formula  space group  system  method  remark  result
rubidium niobium vanadium chloride (RbNb3VCl11)  Pnma, No. 62  -  r2SCAN+U  -  energy above hull 0.0 meV/atom; density 3.46 g/cm³
LaSeCl  Pnma, No. 62  -  r2SCAN+rVV10 shifted to the HSE06 gap  -  refractive index at long wavelengths 2.49; electronic permittivity 6.19; refractive index at 589 nm 2.65; birefringence at long wavelengths 0.082; birefringence at 589 nm 0.117; onset of direct absorption at 1 per μm 2.90 eV
zirconium iron germanide (Zr3FeGe2)  Pnma, No. 62  -  r2SCAN meta-GGA  -  field gradient Vzz (Fe) 4.06 ×10²¹ V/m²; field gradient's asymmetry (Fe) 0.32
LaCeHgO2  I4mm  -  r2SCAN meta-GGA  -  resistivity times mean free path along worst axis 65.4 ×10⁻¹⁶ Ω m²; spin polarisation of current -33 %
calcium silver antimonide (Ca2AgSb2)  C2/m, No. 12  -  r2SCAN+rVV10  -  permittivity at 633 nm (ε1) 5.3; permittivity at 633 nm (ε2) 13
TiTaGe2As2  P4mm, No. 99  -  r2SCAN meta-GGA  -  mean interband ε2 from 800 to 2500 nm 18
intermetallic MgIn6Sn2  P-3m1, No. 164  -  r2SCAN meta-GGA  -  interband ε2 (0.5 eV) 205; interband ε2 (0.75 eV) 142; interband ε2 (1 eV) 116; interband ε2 (1.25 eV) 85; interband ε2 (1.5 eV) 52; interband ε2 (2 eV) 21
ZnC4N4H2S6  Pbcn, No. 60  -  r2SCAN+rVV10  -  calculated band gap 2.6 eV
Ba3Al2Sn2  Immm  -  r2SCAN meta-GGA  -  states at Fermi level with spin-orbit coupling 0.35 per eV per atom
barium chromium tantalum oxide (Ba4CrTa3O12)  Im-3m, No. 229  -  r2SCAN+U  -  sizes of spin moments (with spin-orbit coupling, Cr) 2.31 μB; sizes of spin moments (with spin-orbit coupling, Ta) 0.21 μB; net spin moment (with spin-orbit coupling) 1.18 μB per formula unit
intermetallic Li2CdPb  F-43m, No. 216  -  HSE06 hybrid DFT  -  calculated band gap 0.0 eV
palladium aluminum silicide (Pd8AlSi2)  C2/m, No. 12  -  r2SCAN meta-GGA  -  field gradient Vzz (Al) 1.55 ×10²¹ V/m²; field gradient's asymmetry (Al) 0.33; quadrupole coupling size (Al) 5.49 MHz; highest NQR line (Al) 1.61 MHz; field gradient Vzz (Si) -0.84 ×10²¹ V/m²; field gradient's asymmetry (Si) 0.18
CdIn2Se2S2  C2, No. 5  -  r2SCAN+rVV10  -  volume 27 Å³ per atom
Sn5As4P  I4/mmm, No. 139  -  r2SCAN meta-GGA  metallic, and in good metals electrons carry most of the heat  bulk over shear modulus 1.68; longitudinal sound speed 4.48 km/s; transverse sound speed 2.58 km/s; mean sound speed 2.86 km/s; Debye temperature 298 K; minimum lattice thermal conductivity 0.66 W/(m K)
vanadium telluride (VTe4)  P4/mcc, No. 124  -  r2SCAN+rVV10  -  electron density of states mass 1.3 m_e; effective density of conduction states at 300 K 3.5e+19 per cm³; distance to the next conduction band of its spin 0.47 eV; hole mass 0.46 m_e; hole density of states mass 4.2 m_e; effective density of valence states at 300 K 2.2e+20 per cm³
intermetallic Mg5Ir2AgIn2  P4/mbm, No. 127  193Ir Mössbauer spectrum  r2SCAN meta-GGA  -  isomer shift against Ir metal (Ir) 0.02 mm/s
Y6GeTe3S2  C2/m, No. 12  -  r2SCAN+rVV10  -  volume 26 Å³ per atom
rubidium zinc plutonium oxide (Rb2ZnPu3O12)  P-1, No. 2  -  r2SCAN+U  -  net magnetic moment 0.1 μB per atom
palladium bismuth antimonide (Pd7BiSb2)  I4/mmm, No. 139  -  r2SCAN meta-GGA  -  mean interband ε2 from 800 to 2500 nm 49
Rb3TlCd2F9  P-3m1  -  r2SCAN meta-GGA  -  net magnetic moment 0.0 μB per atom
manganese indium fluoride (MnInF3)  P-1, No. 2  -  r2SCAN+U+rVV10  -  field gradient Vzz (Mn) -2.44 ×10²¹ V/m²; field gradient's asymmetry (Mn) 0.70; quadrupole coupling size (Mn) 19.5 MHz; highest NQR line (Mn) 5.42 MHz; field gradient Vzz (In) -7.26 ×10²¹ V/m²; field gradient's asymmetry (In) 0.59
K2RuBr2F4  C2/m, No. 12  -  HSE06 hybrid DFT  -  calculated band gap 1.8 eV
intermetallic Rh2CuAl4  P4/mmm, No. 123  -  r2SCAN meta-GGA  -  resistivity times mean free path along worst axis 9.65 ×10⁻¹⁶ Ω m²
yttrium gold fluoride (YAu3F12)  R-3c, No. 167  -  r2SCAN shifted to the HSE06 gap  -  refractive index at 589 nm (across c) 1.73; refractive index at 589 nm (along c) 1.57
Cs3Na2PuBr9  P-3m1  -  r2SCAN+rVV10  -  sizes of spin moments (with spin-orbit coupling, Pu) 3.82 μB
intermetallic Sc2TaIr9  P4/mmm, No. 123  -  r2SCAN meta-GGA  -  elastic constant (C11) 422 GPa; elastic constant (C12) 225 GPa; elastic constant (C13) 221 GPa; elastic constant (C33) 411 GPa; elastic constant (C44) 204 GPa; elastic constant (C66) 214 GPa
intermetallic Nb12CuAl3  Pmmm, No. 47  -  r2SCAN meta-GGA  -  electrons per atom (filled shells, Nb 4d) 4.3; band centre from the Fermi level (filled shells, Nb 4d) -1.90 eV; electrons per atom (filled shells, Cu 3d) 9.6; band centre from the Fermi level (filled shells, Cu 3d) -3.46 eV; electrons per atom (filled shells, Al 3p) 2.2; band centre from the Fermi level (filled shells, Al 3p) -2.54 eV
potassium lithium silver iodide (KLi2AgI4)  I-42m, No. 121  -  HSE06 hybrid DFT  -  calculated band gap 4.2 eV
C10H10O6  P-1, No. 2  -  r2SCAN+rVV10  -  energy above hull 214 meV/atom; cohesive energy 5.00 eV/atom; density 1.67 g/cm³
MnIrGe  P-62m  -  r2SCAN meta-GGA  -  electrons per atom (filled shells, Ge 4p) 3.0; band centre from the Fermi level (filled shells, Ge 4p) -4.75 eV
TaTe2 (tantalum ditelluride)  R-3m, No. 166  -  r2SCAN+rVV10  -  interband ε2 (0.5 eV) 16; interband ε2 (0.75 eV) 11; interband ε2 (1 eV) 8.7; interband ε2 (1.25 eV) 12; interband ε2 (1.5 eV) 11; interband ε2 (2 eV) 5.6
LaCmO2Br2  P4mm  -  r2SCAN+rVV10  -  hole mass (in the ab plane) 6.0 m_e; hole mass (along c) 23 m_e